Simulation summary

Within optB88-vdW//rev-vdW-DF2, the reaction Mo(C6H6)(CO)3* → Mo(cyclo[CCHCHCHCHCH])(CO)3* + H* on Mo(110) precovered with 11.4 O per nm² (slab cell with a surface area of 1.75 nm²) (remark: the same calculation in rev-vdW-DF2 missed its lab check on clean surfaces' barriers; the layer has a lower arrangement that the search missed; the layer rearranges into a higher form than its reference, and a lower one may exist) is found to have a reverse activation barrier from the separately adsorbed products of 1.46 eV and an energy of the transition state relative to the gas-phase reactant of 0.13 eV.